Within r2SCAN, substitutional bismuth on the gold site (BiAu) (6-fold site) in Ni3Au3Te8 (space group R-3m) (1 in 6) is found to have a ΔE_sub of 0.4 eV.
Within r2SCAN+SOC, substitutional gallium on the silicon site (GaSi) in GeSiC (space group I-4m2) (1 in 10) (remark: doubtful: it includes the strain energy of another functional's geometry) is found to have a ΔE_sub of -0.5 eV.
Within HSE06, Ga substituting for Sn in Mg2Sn2GeO8 (space group C2/m) (1 in 4) is found to have a ΔE_sub of 1.2 eV.
Substitutional tin on the aluminum site (SnAl) in SrAl2S4 (space group Cccm) (1 in 12) was studied in r2SCAN+D3(BJ), where its ΔE_sub equals 3.4 eV.
Substitutional phosphorus on the nitrogen site (PN) (next to 1 Ti and 5 Zr) in Zr3TiN4 (space group I4/mmm) (1 in 16) was studied in LDA (remark: doubtful: it includes the strain energy of another functional's geometry), where its ΔE_sub equals 4.3 eV.
Substitutional germanium on the indium site (GeIn) (next to 2 As and 2 P) in In3PAsSb (space group P-4m2) (1 in 12) was studied in SCAN+rVV10 (remark: doubtful: it includes the strain energy of another functional's geometry), where its ΔE_sub equals 1.2 eV.
Within vdW-DF3-opt1, substitutional phosphorus on the antimony site (PSb) in YCd2SbO6 (space group R3) (1 in 4) (remark: doubtful: it includes the strain energy of another functional's geometry) is found to have a ΔE_sub of -0.8 eV.
Within PBEsol, substitutional niobium on the indium site (NbIn) in CdIn2O4 (space group I4_1/amd) (1 in 8) (remark: doubtful) is found to have a ΔE_sub of -1.5 eV.